Computed values

| Crystal | Space group | Case | Method | Remark | Result |
|---|---|---|---|---|---|
| Ta single atom on a free-standing 1H-MoTe2 monolayer with a single O-for-Te substitution in the top Te layer | - | adsorbed from above | r2SCAN+rVV10 | - | electrons lost by Ta according to Bader charge analysis 1.34 e; Hirshfeld moment on Ta 0.13 μ_B; total spin magnetic moment 1 μ_B; d_min(Ta–O) 2.18 Å; d_min(Ta–Mo) 2.61 Å; d_min(Ta–Te) 2.71 Å |
| adsorbate-free Ta(110) | - | surface Ta atom (bonded to H and 10 Ta, and to C and Cl of the adsorbate; 0.1 Å above the adsorbate-free surface's top heavy atom) beside reacted AlMe2Cl (split into C2H5Al (on Ta), H (on Ta) and Cl (on Ta)), coverage = 0.81/nm2 | r2SCAN on r2SCAN+rVV10 geometries | other products may be lower | Ta Bader charge (ground state) 0.57 e; Q_Bader of Ta (final state, incl. core-hole charge) -0.12 e |
| clean c-TaN(100) with a distorted structure | - | surface Ta atom (bonded to 5 N, and to Si of the adsorbate; 0.6 Å below the adsorbate-free surface's top heavy atom) beside intact adsorbed Si2Cl6, coverage = 0.65/nm2 | r2SCAN on r2SCAN+rVV10 geometries | the thin slab distorts; the surface is metastable, as it has a lower form; partly dissociated, with a bond stretched by over 18% | Ta Bader charge (ground state) 1.71 e; Q_Bader of Ta (final state, incl. core-hole charge) 1.19 e |
| WC | P-6m2 | Ta migration by the interstitial mechanism | r2SCAN | - | Bader atomic charge of tantalum in the transition-state configuration 1.24 e; magnetic moment of Ta at the transition state 0 μ_B; saddle-point relaxation volume 26.9 Å³; closest Ta-C contact in the saddle-point configuration 1.90 Å; closest Ta-W contact in the saddle-point configuration 2.24 Å |
| amorphous Ta2O5 surface with OH at an areal density of 4.7 nm⁻² | - | surface Ta atom (bonded to 5 O, and to Cl of the adsorbate; 1.9 Å below the adsorbate-free surface's top heavy atom) beside reacted HCl (split into Cl (on Ta) and H (on O)), coverage = 0.79/nm2 | r2SCAN on r2SCAN+rVV10 geometries | one small patch, and a learned potential made the glass; the surface is metastable, as it has a lower form; other products may be lower | Ta Bader charge (ground state) 2.91 e; Q_Bader of Ta (final state, incl. core-hole charge) 2.77 e |
| hexagonal vanadium mononitride | #187 | substitutional Ta on the vanadium site (Ta_V) | r2SCAN | - | QTAIM atomic charge q(Ta) 1.94 e; local magnetic moment on Ta 0 μ_B; relaxation volume 5.3 Å³; d_min(Ta-N) 2.10 Å; d_min(Ta-V) 2.67 Å |
| amorphous Al2O3 between TaN(001) electrodes | - | Ta atom (bonded to 1 O at 2.15 Å and 5 N at 2.23 to 2.82 Å; in the electrode's outer plane) in a stack | r2SCAN | one small model of the interface; the stack has a lower, rebuilt form | Ta Bader charge (ground state) 1.68 e |